Calculated properties

At the r²SCAN level, Ta on InGaP2(001) shows an interface energy of 0.0694 J/m². According to r²SCAN, Sc3Si5 on In2AsP(001) has an interface energy of 0.0428 J/m².